Calculations on a (001)-oriented Pd$_3$Bi surface [Pmma, No. 51] (terminated by PdBi over 4 Pd and, on the other side, terminated by 2 Pd over Pd$_2$Bi$_2$) with DFT (r2SCAN) yield a mean surface energy of 0.95 J/m² and a mean tensile surface stress averaged over directions of 1.7 N/m.